DFT results

formula  symmetry  system  method  remark  enthalpy relative to the Immm structure [meV/atom]
CsO  F-43m  at 1 GPa  PBE+D3(BJ)  doubtful: it includes the strain energy of another functional's geometry  718.4